First-principles data

Compound  Space group  Theory  Volume per atom [Å^3/atom]
cubic Ba$_3$BiN  Pm$\bar{3}$m  DFT-r2SCAN  34.2
triclinic Lu$_3$As$_5$O$_{12}$  P1  DFT-HSE06  14.3
Cs3HI2  Amm2  r2SCAN+rVV10  42.6
triclinic GeAs  P$\bar{1}$  DFT-r2SCAN  37.6
Lu3Pd4  R-3  r2SCAN+rVV10  19.0
monoclinic YHf$_5$S$_8$  Cm  revTPSS  19.8
trigonal Zr$_2$TiPb$_2$C$_2$  P$\bar{3}$m1  DFT-r2SCAN  18.0
tetragonal Hf$_2$Ru$_4$SnGe  P4/mmm  DFT-r2SCAN  15.7
In2Ti10N9  R-3m  DFT-r2SCAN  11.0
cubic BaCd$_{26}$OS$_{26}$  Fm$\bar{3}$m  r2SCANh  20.2
orthorhombic AgB$_3$O$_5$  P2$_1$2$_1$2$_1$  DFT-HSE06  11.8
rhombohedral BaCe$_2$Ir$_5$  R$\bar{3}$m  DFT-r2SCAN  25.9
HgIn2Se2S2  F-43m  r2SCAN+rVV10  24.8
orthorhombic BaCaYCuTeSe$_3$  Cmc2$_1$  r2SCAN+rVV10  27.1
trigonal KC$_6$Sb$_3$  P$\bar{3}$m1  DFT-r2SCAN  18.6
trigonal TaMo$_5$HTe$_6$I$_2$  P3$_1$  DFT-r2SCAN  25.8